First-principles data

crystal & space group & system & functional & energy relative to the unstrained structure [meV per atom] & mean biaxial stress (tension positive) [GPa] \\
\hline
MgHg$_4$S$_2$Se$_3$ & #160 & -2.25% (0001) biaxial strain & GGA-PBEsol & 7.583 & -1.962 \\